Calculated properties

We ran HSE06 on neutral interstitial copper in Cd3 K2 P4 Sn1 in P1, triclinic (30-atom cell) and found that its computed gap between the highest occupied and lowest unoccupied levels is 0.000 eV.

When a sulfur-on-nitrogen substitution in Ba3 Fe1 N3 in P6_3/m, hexagonal (1 in 12) is calculated with SCAN+rVV10, the electronic density of states near the Fermi level (within about 0.4 eV) is 0.245 states/eV per atom, the spin polarisation near the Fermi level is 5.47 %, the total spin moment per cell is 0.891 μ_B and the max. atomic spin moment m_s is 2.459 μ_B.